First-principles data

We ran MACE-MPA-0 (machine-learned potential) on the (11-20) surface of Al3PAsSb [P3m1] (6.2 Å film) and found that its E_surf is 0.55 J m⁻².
We ran PET-OMAD-S (machine-learned potential) on the (001) cubic LiZn surface [Fd-3m, No. 227] (8.9 Å slab) and found that its E_surf is 0.92 J m⁻².
When the (010) orthorhombic AlBN2 surface [Pmc21, No. 26] (10.1 Å slab) is calculated with GGA-PBE, the E_surf is 2.71 J m⁻².
We ran DFT-LDA on the (100) orthorhombic K2PbPCl surface [Cmmm, No. 65] (9.8 Å slab) and found that its E_surf is 0.23 J m⁻².